Relaxed structures from a DFT study of interstitial O near the interface of Al2O3 on Al0.25Ga0.75N(0001)

They can include metastable forms and reference structures, such as a clean host or a free molecule. Learned potentials proposed many of the starting structures, and made any amorphous part.

A periodic cell (Al71Ga56H4N75O80, charge +1, net moment 1 μB), relaxed in r2SCAN:
286
Lattice="11.4785 0 0 -0.4415 11.47 0 -0.3357 -0.4538 23.5157" pbc="T T T"
N 3.488 0.888 0.023
N 5.574 3.18 0.044
N 2.528 4.002 0.132
N 10.943 4.798 0.121
N 7.837 5.496 0.069
N 0.8 10.094 0.067
N 0.353 1.685 0.201
N 8.716 2.399 0.153
N 4.708 6.289 0.21
N 6.916 8.595 0.194
N 6.531 0.165 0.321
N 1.729 7.082 0.284
N 10.034 7.848 0.334
N 3.944 9.328 0.26
N 9.111 10.924 0.34
Al 5.171 1.46 0.729
Ga 2.178 2.181 0.726
Ga 10.467 3.007 0.744
Ga 7.344 3.721 0.687
Ga 4.319 4.464 0.773
Ga 1.214 5.255 0.807
Ga 9.561 6.004 0.808
Ga 6.535 6.765 0.784
Al 3.482 7.574 0.845
Ga 2.562 10.624 0.761
Ga 10.954 11.342 0.808
Al 8.277 0.721 0.883
Ga 0.348 8.357 0.851
Ga 8.66 9.096 0.905
Al 5.66 9.838 0.864
N 5.162 1.395 2.676
N 2.143 2.173 2.709
N 10.5 2.97 2.7
N 7.387 3.729 2.691
N 4.304 4.492 2.739
N 6.51 6.803 2.74
N 3.388 7.564 2.732
N 2.542 10.671 2.725
N 8.228 0.686 2.765
N 1.225 5.308 2.767
N 9.592 6.021 2.763
N 0.379 8.316 2.792
N 8.71 9.096 2.823
N 5.649 9.896 2.753
N 10.938 11.376 2.752
Al 6.492 0.186 3.342
Al 3.436 0.932 3.331
Ga 0.35 1.702 3.344
Ga 5.63 3.193 3.316
Ga 2.535 3.98 3.343
Ga 4.74 6.29 3.346
Ga 3.859 9.368 3.347
Ga 8.722 2.478 3.351
Ga 10.924 4.749 3.359
Ga 7.815 5.506 3.356
Al 1.67 7.06 3.359
Ga 10.055 7.813 3.376
Ga 6.939 8.583 3.407
Ga 0.797 10.123 3.394
Ga 9.152 10.896 3.39
N 6.508 0.182 5.247
N 3.4 0.894 5.253
N 0.295 1.727 5.308
N 8.77 2.478 5.317
N 5.637 3.213 5.281
N 2.524 3.987 5.321
N 10.887 4.71 5.32
N 7.786 5.549 5.315
N 4.78 6.322 5.309
N 1.65 7.066 5.255
N 10.018 7.846 5.331
N 3.827 9.389 5.304
N 0.813 10.141 5.345
N 9.16 10.844 5.349
N 6.974 8.565 5.363
Ga 8.272 0.682 5.923
Ga 5.167 1.431 5.904
Ga 2.082 2.171 5.909
Al 10.49 2.961 5.937
Ga 7.407 3.736 5.915
Ga 4.327 4.515 5.864
Ga 1.168 5.296 5.872
Ga 9.576 6.038 5.907
Al 6.512 6.813 5.913
Ga 3.416 7.585 5.909
Ga 0.325 8.345 5.925
Al 8.719 9.093 5.926
Ga 5.62 9.871 5.914
Al 2.541 10.632 5.925
Ga 11.373 -0.074 5.959
N 4.259 4.494 7.826
N 1.171 5.288 7.834
N 6.505 6.811 7.809
N 8.736 9.107 7.827
N 2.559 10.609 7.832
N -0.068 -0.032 7.927
N 8.276 0.707 7.887
N 5.152 1.448 7.864
N 2.054 2.229 7.909
N 10.495 2.91 7.861
N 7.431 3.701 7.876
N 9.578 6.03 7.857
N 3.418 7.618 7.873
N 0.322 8.341 7.879
N 5.571 9.879 7.867
Al 2.494 4.022 8.184
Ga 5.623 3.234 8.441
Ga 4.736 6.293 8.427
Ga 6.948 8.625 8.439
Ga 6.497 0.191 8.505
Ga 3.392 0.923 8.513
Al 0.335 1.702 8.549
Al 8.744 2.444 8.459
Ga 10.861 4.734 8.463
Ga 7.811 5.528 8.468
Ga 1.653 7.081 8.472
Ga 10.037 7.806 8.499
Al 3.848 9.373 8.473
Ga 0.794 10.111 8.532
Ga 9.186 10.89 8.498
O 2.257 4.327 9.975
N 8.807 2.44 10.347
N 5.673 3.242 10.384
N 7.766 5.535 10.427
N 4.761 6.261 10.36
N 6.932 8.709 10.379
N 3.858 9.377 10.374
N 9.212 10.88 10.449
N 6.467 0.195 10.47
N 3.4 0.824 10.492
N 0.325 1.688 10.519
N 10.766 4.712 10.463
N 1.659 7.097 10.464
N 10.046 7.766 10.455
N 0.841 10.067 10.504
N 2.997 3.678 10.941
Ga 7.471 3.688 10.934
Ga 0.957 5.422 10.917
Ga 5.145 1.495 11.049
Ga 6.499 6.902 10.974
Ga 3.484 7.577 10.999
Ga 8.735 9.114 11.017
Al 5.586 9.907 11.009
Ga 8.28 0.671 11.079
Al 10.465 2.925 11.061
Al 4.662 4.592 11.14
Al 2.565 10.544 11.12
Ga -0.085 -0.2 11.206
Ga 9.464 6.042 11.182
Ga 0.307 8.313 11.157
Ga 2.071 1.976 11.255
H 8.325 0.66 12.612
O 1.227 4.959 12.667
O 6.6 7.38 12.739
O 5.312 9.932 12.747
O 7.379 3.304 12.762
O 3.889 7.463 12.796
O 9.086 8.947 12.833
O 4.734 2.038 12.859
O 10.431 2.967 12.879
O 4.957 4.809 12.864
O 2.577 10.767 12.908
O 8.987 6.104 13.017
O 0.259 7.837 13.038
O -0.247 10.711 13.006
O 1.847 2.326 13.111
Al 8.16 7.65 13.582
Al 5.753 3.345 13.685
Al 0.511 3.568 13.703
Al 5.332 8.331 13.727
Al 8.795 2.823 13.778
Al 4.064 6.043 13.845
Al 0.894 6.35 13.789
Al 4.148 10.773 13.878
Al 10.586 9.155 13.984
Al 3.348 2.14 14.052
Al 1.15 11.121 14.199
O -0.324 5.296 14.544
O 8.735 1.255 14.641
O 2.457 6.118 14.649
O 5.599 0.414 14.835
Al 9.363 5.693 14.796
O 6.992 8.577 14.777
O 4.179 3.517 14.867
O 4.252 9.328 14.891
O 3.174 0.612 14.996
O 5.125 6.822 14.963
O 9.649 7.584 14.983
O 0.486 0.76 15.117
O 6.745 2.896 15.121
O 9.061 3.945 15.063
O 0.76 9.599 15.113
O 9.5 10.175 15.145
Al 10.206 0.424 15.294
O 0.884 3.34 15.426
Al 7.097 1.071 15.477
O 7.546 5.852 15.527
Al 8.026 9.547 15.88
Al 6.547 7.243 16.043
Al 7.531 4.144 16.205
Al -0.091 4.732 16.335
Al 4.568 0.74 16.393
Al 2.393 6.346 16.421
O 7.303 11.013 16.456
Al 0.577 1.922 16.588
Al 4.372 3.852 16.614
Al 4.061 9.029 16.583
O 2.551 8.091 16.735
O 10.331 1.288 16.802
O 9.782 5.678 16.801
O 0.752 6.175 16.798
Al 1.013 9.086 16.776
Al 9.686 7.459 16.915
O 8.023 8.152 16.986
O 6.184 1.342 17.072
O 3.831 2.249 17.135
O 5.951 4.423 17.239
O 3.276 5.101 17.298
O 5.348 7.961 17.253
O 10.826 8.776 17.306
O 3.988 10.656 17.329
O -0.179 3.417 17.57
O 8.515 3.709 17.683
Al 7.187 0.296 17.981
O 1.54 1.323 18.015
Al 9.634 2.391 17.977
O 1.582 9.796 18.36
Al 9.094 5.251 18.573
O 8.509 1.123 18.683
Al 3.267 2.224 18.818
O 9.739 7.097 18.855
Al 5.079 7.582 18.968
Al 10.293 9.22 18.975
Al 1.542 -0.095 19.111
Al 5.898 4.547 19.068
O 5.92 10.709 19.124
O 2.114 3.59 19.221
O 8.693 10.02 19.208
Al 4.106 10.567 19.246
O -0.617 10.927 19.181
Al 2.933 5.217 19.256
O 4.652 5.918 19.309
O 1.683 6.557 19.342
O 3.751 8.728 19.28
Al 0.294 3.369 19.358
O 3.414 0.519 19.487
O 10.585 2.062 19.499
O 4.788 3.19 19.526
O 10.652 4.841 19.513
Al 1.952 8.361 19.532
Al 9.869 0.396 19.584
O 7.536 5.127 19.58
Al -0.178 6.575 19.712
Al 7.126 9.596 19.739
O 6.511 8.004 19.822
O 0.121 8.428 19.957
O 1.59 -0.353 21.025
O 6.707 1.984 21.219
O 0.55 3.531 21.235
O 3.04 5.043 21.181
O 3.989 10.525 21.21
O 9.301 0.526 21.304
O 3.403 2.204 21.435
Al 5.222 2.846 21.417
O 5.79 4.673 21.417
O 2.048 8.575 21.352
O 8.93 3.762 21.476
Al 7.588 5.045 21.518
O 10.818 6.291 21.471
O 7.243 9.671 21.509
Al 3.185 0.375 21.559
O 8.02 6.839 21.614
O 4.823 7.553 21.602
O 10.023 9.197 21.627
Al 0.474 9.513 21.635
Al 10.588 4.464 21.719
Al 8.326 2.033 21.771
Al 2.24 3.556 21.766
Al 6.626 7.989 21.766
Al 4.468 5.808 21.859
Al 3.669 8.914 21.911
Al 9.626 7.461 22.024
Al 8.75 10.395 22.039
H 0.015 1.208 22.694
H 6.223 -0.308 22.81
H 1.357 6.648 22.778

A periodic cell (Al71Ga56H4N75O80, charge -1, net moment 1 μB), relaxed in r2SCAN:
286
Lattice="11.4785 0 0 -0.4415 11.47 0 -0.3357 -0.4538 23.5157" pbc="T T T"
N 3.485 0.889 0.019
N 5.571 3.179 0.048
N 2.519 4.003 0.13
N 10.942 4.803 0.103
N 7.834 5.497 0.072
N 0.792 10.097 0.058
N 0.346 1.685 0.194
N 8.713 2.401 0.152
N 4.704 6.296 0.202
N 6.914 8.594 0.185
N 6.529 0.164 0.319
N 1.73 7.087 0.274
N 10.033 7.848 0.313
N 3.946 9.338 0.258
N 9.102 10.921 0.324
Al 5.168 1.46 0.731
Ga 2.173 2.18 0.724
Ga 10.467 3.014 0.742
Ga 7.339 3.72 0.695
Ga 4.316 4.468 0.769
Ga 1.209 5.259 0.805
Ga 9.564 6.005 0.807
Ga 6.529 6.765 0.785
Al 3.48 7.578 0.843
Ga 0.345 8.354 0.845
Ga 2.557 10.624 0.76
Ga 10.945 11.339 0.802
Al 8.276 0.72 0.882
Ga 8.66 9.088 0.898
Al 5.661 9.835 0.868
N 5.163 1.383 2.673
N 2.143 2.157 2.697
N 10.504 2.964 2.696
N 7.389 3.719 2.691
N 4.307 4.484 2.727
N 6.513 6.789 2.74
N 3.389 7.551 2.73
N 2.543 10.655 2.721
N 10.938 11.359 2.745
N 8.231 0.673 2.761
N 1.227 5.298 2.756
N 9.599 6.006 2.761
N 0.382 8.295 2.788
N 8.715 9.077 2.817
N 5.653 9.881 2.753
Al 6.493 0.172 3.345
Al 3.435 0.918 3.334
Ga 0.351 1.688 3.346
Ga 5.629 3.185 3.324
Ga 2.537 3.967 3.34
Ga 8.725 2.468 3.358
Ga 10.936 4.739 3.381
Ga 7.822 5.492 3.369
Ga 4.742 6.276 3.361
Al 1.675 7.037 3.377
Ga 10.061 7.793 3.392
Ga 6.944 8.565 3.416
Ga 3.86 9.35 3.357
Ga 0.799 10.101 3.397
Ga 9.154 10.877 3.394
N 6.511 0.155 5.242
N 3.402 0.867 5.244
N 0.297 1.699 5.297
N 8.773 2.458 5.316
N 5.638 3.195 5.278
N 2.533 3.956 5.286
N 10.912 4.688 5.335
N 7.801 5.523 5.323
N 4.79 6.298 5.315
N 1.662 7.019 5.271
N 10.029 7.81 5.344
N 3.835 9.359 5.308
N 0.821 10.099 5.341
N 9.164 10.81 5.344
N 6.982 8.536 5.367
Ga 8.277 0.657 5.921
Ga 5.168 1.412 5.906
Ga 2.089 2.161 5.923
Al 10.498 2.94 5.949
Ga 7.404 3.713 5.94
Ga 4.31 4.488 5.892
Ga 1.209 5.238 5.946
Al 6.523 6.779 5.931
Ga 3.422 7.552 5.946
Al 8.728 9.057 5.941
Ga 5.626 9.845 5.927
Al 2.546 10.605 5.929
Ga 11.385 -0.106 5.954
Ga 9.594 5.996 5.952
Ga 0.344 8.298 5.954
N 4.256 4.473 7.817
N 6.533 6.77 7.826
N 8.744 9.056 7.838
N 2.567 10.568 7.826
N -0.057 -0.09 7.905
N 8.28 0.669 7.87
N 5.156 1.423 7.851
N 2.05 2.174 7.878
N 10.497 2.875 7.851
N 7.429 3.669 7.893
N 1.238 5.2 7.896
N 9.602 5.971 7.896
N 3.431 7.583 7.898
N 0.348 8.273 7.902
N 5.584 9.842 7.876
Al 2.543 3.928 8.438
Ga 6.498 0.172 8.505
Ga 3.393 0.89 8.502
Al 0.327 1.655 8.519
Al 8.753 2.408 8.454
Ga 5.597 3.225 8.466
Ga 7.826 5.489 8.537
Ga 4.761 6.253 8.473
Ga 10.056 7.751 8.525
Ga 6.949 8.562 8.451
Al 3.853 9.342 8.493
Ga 0.808 10.056 8.542
Ga 9.194 10.853 8.485
Ga 10.926 4.692 8.558
Ga 1.673 6.992 8.553
N 8.801 2.372 10.33
N 2.599 3.854 10.277
N 5.568 3.277 10.391
N 4.755 6.219 10.363
N 7.005 8.935 10.365
N 3.859 9.395 10.382
N 9.245 10.861 10.417
N 6.456 0.219 10.461
N 3.376 0.844 10.477
N 0.3 1.635 10.465
N 10.901 4.654 10.495
N 7.822 5.425 10.492
N 1.696 6.983 10.52
N 10.059 7.713 10.475
N 0.852 10.009 10.51
Ga 7.417 3.572 10.902
Ga 5.113 1.529 11.015
Ga 2.075 2.179 11.002
Al 10.468 2.896 11.028
Ga 3.51 7.553 11.001
Ga 8.818 9.102 11.012
Al 5.549 9.955 11.038
Ga 8.296 0.622 11.085
Ga 1.422 5.139 11.136
Al 2.552 10.568 11.125
Ga -0.045 -0.192 11.162
Al 4.231 4.538 11.153
Ga 9.57 5.943 11.201
Ga 0.35 8.212 11.158
Ga 6.35 6.221 11.434
O 3.095 5.09 12.406
H 8.334 0.495 12.613
O 6.652 7.618 12.558
O 7.481 3.182 12.73
O 5.519 4.972 12.687
O 4.776 2.183 12.819
O 0.624 4.955 12.821
O 3.904 7.596 12.787
O 9.113 9.054 12.831
O 5.317 10.004 12.766
O 10.42 2.818 12.868
O 2.581 10.831 12.918
O 1.891 2.397 12.965
O 8.944 6.178 13.028
O -0.227 10.814 12.989
O 0.215 7.94 13.075
Al 8.164 7.767 13.544
Al 0.51 3.381 13.637
Al 5.878 3.466 13.592
Al 3.871 6.017 13.698
Al 5.278 8.351 13.696
Al 8.852 2.845 13.789
Al 0.745 6.397 13.828
Al 3.385 2.314 13.943
Al 10.611 9.301 13.931
Al 4.143 10.797 13.856
Al 1.601 -0.196 14.169
O 8.707 1.306 14.667
O 4.191 3.749 14.748
O 2.303 6.262 14.699
O 6.917 8.592 14.746
O 5.545 0.476 14.804
Al 9.262 5.807 14.815
O 5.065 6.799 14.831
O 11.032 5.753 14.892
O 4.206 9.37 14.889
O 3.119 0.821 14.959
O 0.432 0.921 15.028
O 9.415 7.713 15.038
O 6.719 2.956 15.116
O 9.08 4.021 15.053
O 0.749 9.785 15.145
O 9.49 10.241 15.126
Al 10.179 0.48 15.278
Al 7.056 1.115 15.445
O 0.737 3.457 15.386
O 7.481 5.867 15.536
Al 8.009 9.542 15.828
Al 6.425 7.241 15.966
Al 7.513 4.174 16.211
Al 4.516 0.821 16.339
Al -0.203 4.826 16.398
O 7.265 11.023 16.396
Al 4.366 3.983 16.523
Al 2.256 6.376 16.462
Al 0.528 2.008 16.553
Al 3.964 9.059 16.564
O 10.326 1.281 16.815
O 2.433 8.138 16.757
Al 0.955 9.206 16.786
O 9.643 5.758 16.946
O 6.152 1.361 17.049
Al 9.553 7.533 16.966
O 7.902 8.232 17.04
O 3.828 2.371 17.064
O 5.935 4.476 17.24
O 0.745 6.044 17.187
O 5.239 7.944 17.197
O 3.287 5.192 17.284
O 10.784 8.799 17.306
O 3.927 10.716 17.283
O -0.256 3.433 17.569
O 8.472 3.7 17.692
Al 7.166 0.294 17.924
O 1.523 1.376 17.966
Al 9.603 2.393 17.971
O 1.568 9.872 18.37
Al 9.04 5.259 18.613
O 8.48 1.117 18.661
Al 3.256 2.284 18.748
Al 5.048 7.6 18.927
O 9.714 7.218 18.95
Al 10.264 9.209 19.009
Al 1.51 -0.029 19.1
Al 5.868 4.565 19.055
O 5.894 10.714 19.075
O 2.091 3.629 19.183
Al 2.912 5.257 19.237
O 3.743 8.776 19.248
O 8.675 10.05 19.23
Al 4.074 10.618 19.197
O -0.637 10.944 19.182
Al 0.264 3.395 19.339
O 4.64 5.941 19.329
O 3.394 0.583 19.453
O 10.555 2.075 19.501
O 4.774 3.205 19.522
O 10.613 4.869 19.532
O 1.73 6.617 19.453
Al 1.956 8.418 19.533
Al 9.838 0.4 19.572
O 7.502 5.134 19.6
Al -0.154 6.605 19.669
Al 7.097 9.602 19.704
O 6.48 8.011 19.794
O 0.147 8.475 19.96
O 1.573 -0.299 21.02
O 6.699 2.008 21.218
O 0.544 3.545 21.215
O 3.036 5.037 21.182
O 3.982 10.57 21.184
O 9.278 0.537 21.299
Al 5.207 2.863 21.41
O 5.774 4.682 21.434
O 2.059 8.649 21.356
O 3.4 2.222 21.45
O 8.92 3.777 21.476
Al 7.569 5.048 21.534
O 10.84 6.316 21.458
O 7.213 9.678 21.484
Al 3.176 0.404 21.552
O 8.008 6.845 21.608
O 4.81 7.577 21.6
O 10.008 9.211 21.607
Al 0.472 9.545 21.62
Al 10.585 4.492 21.693
Al 6.613 7.995 21.749
Al 8.318 2.047 21.771
Al 2.23 3.566 21.766
Al 4.452 5.826 21.845
Al 3.678 8.958 21.909
Al 9.626 7.468 21.995
Al 8.725 10.398 22.018
H 0.008 1.206 22.688
H 6.22 -0.309 22.808
H 1.354 6.651 22.769

A periodic cell (Al71Ga56H4N75O80, charge +2), relaxed in r2SCAN:
286
Lattice="11.4785 0 0 -0.4415 11.47 0 -0.3357 -0.4538 23.5157" pbc="T T T"
N 3.498 0.892 0.029
N 2.537 4 0.136
N 10.94 4.791 0.11
N 7.836 5.492 0.082
N 0.799 10.095 0.062
N 0.361 1.683 0.202
N 8.716 2.396 0.172
N 4.705 6.286 0.222
N 6.917 8.586 0.195
N 6.533 0.15 0.338
N 1.728 7.08 0.28
N 10.033 7.848 0.327
N 3.946 9.329 0.255
N 9.111 10.924 0.342
N 5.603 3.166 0.379
Ga 2.183 2.178 0.739
Ga 10.479 3.001 0.748
Ga 7.395 3.731 0.747
Al 5.167 1.401 0.798
Ga 4.297 4.488 0.82
Ga 1.208 5.255 0.803
Ga 9.569 6.009 0.807
Ga 6.536 6.764 0.795
Al 3.477 7.58 0.847
Ga 0.346 8.357 0.847
Ga 2.559 10.619 0.76
Ga 10.954 11.339 0.81
Al 8.278 0.712 0.899
Ga 8.661 9.094 0.907
Al 5.662 9.824 0.872
N 5.16 1.37 2.728
N 2.147 2.17 2.716
N 10.505 2.966 2.702
N 7.403 3.731 2.744
N 6.511 6.8 2.749
N 3.388 7.564 2.733
N 2.541 10.667 2.723
N 8.23 0.681 2.777
N 4.298 4.496 2.782
N 1.224 5.305 2.763
N 9.595 6.021 2.761
N 0.38 8.313 2.787
N 8.712 9.093 2.823
N 5.651 9.887 2.759
N 10.94 11.372 2.752
Ga 5.63 3.182 3.329
Al 6.502 0.168 3.367
Al 3.425 0.92 3.354
Ga 0.352 1.695 3.35
Ga 8.739 2.462 3.373
Ga 2.521 3.976 3.359
Ga 10.924 4.747 3.362
Ga 7.825 5.518 3.376
Ga 4.74 6.302 3.364
Al 1.669 7.058 3.359
Ga 10.059 7.813 3.379
Ga 6.944 8.581 3.416
Ga 3.858 9.367 3.354
Ga 0.797 10.117 3.396
Ga 9.158 10.889 3.398
N 6.513 0.174 5.263
N 3.397 0.89 5.267
N 0.297 1.724 5.31
N 8.775 2.472 5.329
N 5.639 3.209 5.291
N 2.524 3.984 5.33
N 10.888 4.708 5.32
N 7.79 5.549 5.327
N 4.782 6.322 5.319
N 1.651 7.064 5.253
N 10.02 7.843 5.331
N 3.828 9.387 5.307
N 0.814 10.137 5.345
N 6.977 8.563 5.368
N 9.164 10.84 5.352
Ga 8.277 0.674 5.935
Ga 5.168 1.424 5.913
Ga 2.081 2.167 5.92
Al 10.496 2.959 5.945
Ga 7.41 3.733 5.924
Ga 4.329 4.513 5.87
Ga 1.168 5.297 5.875
Ga 9.583 6.038 5.915
Al 6.514 6.814 5.922
Ga 3.413 7.585 5.915
Ga 0.327 8.343 5.928
Al 8.722 9.09 5.933
Ga 5.62 9.864 5.926
Al 2.54 10.626 5.934
Ga 11.376 -0.078 5.965
N 4.261 4.492 7.827
N 1.172 5.286 7.831
N 6.506 6.809 7.813
N 8.738 9.105 7.83
N 2.559 10.605 7.836
N -0.065 -0.034 7.928
N 8.279 0.704 7.893
N 5.155 1.445 7.868
N 2.056 2.228 7.913
N 10.499 2.909 7.864
N 7.436 3.699 7.879
N 9.582 6.029 7.86
N 3.418 7.615 7.874
N 0.324 8.338 7.879
N 5.572 9.874 7.873
Al 2.496 4.021 8.185
Ga 5.626 3.231 8.441
Ga 4.736 6.291 8.43
Ga 6.951 8.623 8.446
Ga 6.5 0.187 8.509
Ga 3.395 0.919 8.516
Al 8.748 2.442 8.461
Ga 10.864 4.732 8.466
Ga 7.813 5.527 8.47
Ga 1.653 7.078 8.475
Ga 10.039 7.807 8.502
Al 3.848 9.37 8.477
Ga 0.795 10.109 8.534
Ga 9.19 10.887 8.504
Al 0.338 1.698 8.553
O 2.266 4.335 9.974
N 8.811 2.439 10.347
N 5.68 3.238 10.381
N 7.771 5.535 10.426
N 4.762 6.257 10.357
N 6.935 8.704 10.382
N 3.858 9.372 10.374
N 6.471 0.191 10.472
N 3.403 0.818 10.49
N 0.333 1.687 10.518
N 10.772 4.71 10.461
N 1.661 7.093 10.463
N 10.047 7.767 10.454
N 0.84 10.063 10.503
N 9.215 10.879 10.453
N 3.006 3.677 10.938
Ga 7.481 3.692 10.932
Ga 0.965 5.415 10.92
Ga 5.147 1.49 11.043
Ga 6.497 6.896 10.976
Ga 3.487 7.572 11
Ga 8.736 9.114 11.02
Al 5.587 9.902 11.008
Ga 8.283 0.668 11.081
Al 10.473 2.922 11.058
Al 4.648 4.582 11.132
Al 2.562 10.539 11.118
Ga -0.08 -0.198 11.209
Ga 2.084 1.998 11.244
Ga 9.471 6.044 11.179
Ga 0.307 8.311 11.159
H 8.329 0.665 12.614
O 1.221 4.962 12.673
O 6.596 7.375 12.74
O 5.309 9.924 12.743
O 4.742 2.038 12.85
O 7.392 3.306 12.754
O 4.983 4.818 12.848
O 3.885 7.452 12.797
O 9.083 8.946 12.835
O 10.44 2.968 12.874
O 2.572 10.757 12.9
O 8.997 6.112 13.008
O 0.261 7.842 13.037
O -0.25 10.712 13.008
O 1.844 2.319 13.111
Al 8.152 7.649 13.58
Al 5.761 3.352 13.662
Al 0.521 3.564 13.697
Al 5.324 8.325 13.722
Al 8.808 2.822 13.765
Al 4.066 6.027 13.843
Al 0.898 6.358 13.786
Al 4.143 10.767 13.865
Al 3.353 2.141 14.034
Al 10.583 9.153 13.984
Al 1.15 11.12 14.192
O 8.74 1.261 14.639
O -0.318 5.311 14.553
O 2.456 6.122 14.652
O 5.609 0.404 14.82
O 4.168 3.545 14.825
Al 9.375 5.704 14.778
O 6.987 8.581 14.774
O 4.242 9.326 14.884
O 3.183 0.605 14.973
O 9.072 3.951 15.049
O 5.121 6.816 14.964
O 9.662 7.591 14.984
O 0.482 0.758 15.121
O 6.743 2.898 15.106
O 0.761 9.604 15.118
O 9.498 10.172 15.147
Al 10.201 0.419 15.294
O 0.873 3.341 15.426
Al 7.1 1.076 15.463
O 7.566 5.871 15.487
Al 8.021 9.548 15.877
Al 6.546 7.244 16.03
Al 7.549 4.159 16.159
Al -0.095 4.736 16.334
Al 4.577 0.728 16.357
Al 2.386 6.349 16.42
O 7.307 11.021 16.453
Al 0.554 1.925 16.571
Al 4.367 3.865 16.565
Al 4.055 9.03 16.574
O 2.544 8.094 16.75
O 10.32 1.282 16.809
O 9.778 5.683 16.808
O 0.754 6.164 16.826
Al 1.01 9.098 16.781
Al 9.689 7.467 16.907
O 8.022 8.151 16.984
O 6.176 1.345 17.06
O 3.816 2.25 17.051
O 5.952 4.477 17.146
O 5.349 7.973 17.246
O 3.273 5.094 17.29
O 10.826 8.783 17.317
O 3.978 10.662 17.321
O -0.189 3.416 17.571
O 8.497 3.717 17.67
Al 7.182 0.3 17.968
O 1.543 1.316 18.001
Al 9.62 2.398 17.975
O 1.583 9.81 18.371
Al 9.091 5.26 18.562
O 8.485 1.143 18.697
Al 3.15 2.185 18.672
Al 5.908 4.616 18.935
O 9.736 7.1 18.864
Al 5.078 7.603 18.959
Al 10.281 9.218 18.985
Al 1.528 -0.099 19.132
O 5.911 10.725 19.123
O 2.111 3.578 19.205
Al 2.936 5.215 19.232
O 8.682 10.034 19.21
Al 4.095 10.58 19.233
O -0.626 10.93 19.207
O 4.66 5.931 19.28
O 1.686 6.554 19.35
O 3.75 8.739 19.285
O 4.808 3.231 19.368
Al 0.281 3.374 19.36
O 3.416 0.56 19.486
O 10.58 2.061 19.499
O 10.637 4.836 19.526
Al 1.952 8.361 19.531
Al 9.85 0.401 19.587
O 7.512 5.132 19.565
Al -0.178 6.577 19.713
Al 7.114 9.61 19.744
O 6.507 8.014 19.823
O 0.122 8.431 19.96
O 1.608 -0.332 21.034
Al 5.196 2.883 21.087
O 0.564 3.533 21.234
O 3.056 5.032 21.157
O 3.993 10.534 21.201
O 9.263 0.533 21.307
O 6.635 1.977 21.314
O 5.763 4.624 21.446
O 2.049 8.585 21.351
O 3.506 2.246 21.471
O 8.904 3.749 21.47
Al 7.567 5.032 21.513
O 10.812 6.288 21.47
O 7.232 9.671 21.515
Al 3.217 0.391 21.566
O 8.006 6.821 21.615
O 4.821 7.538 21.605
O 10.013 9.198 21.62
Al 0.476 9.52 21.633
Al 10.58 4.458 21.704
Al 8.298 2.031 21.795
Al 2.258 3.563 21.771
Al 6.621 7.986 21.764
Al 4.463 5.798 21.873
Al 3.673 8.917 21.903
Al 9.617 7.458 22.016
Al 8.741 10.395 22.041
H 0.028 1.207 22.695
H 6.21 -0.309 22.827
H 1.354 6.65 22.774
